Task: estimate the HISS result for an As vacancy near where Al2O3 meets the cation-terminated (001) face of In0.5Ga0.5As (2.0 Å beneath interface 1 in In0.5Ga0.5As, upper cation-terminated (001) In0.5Ga0.5As–Al2O3 interface) (remark: one site in one model; shallow levels aren't counted; includes a wider rearrangement of the stack).
Answer: stable charge with the Fermi level at the VBM of In0.5Ga0.5As 1 e and stable charge with the Fermi level at the CBM of In0.5Ga0.5As -1 e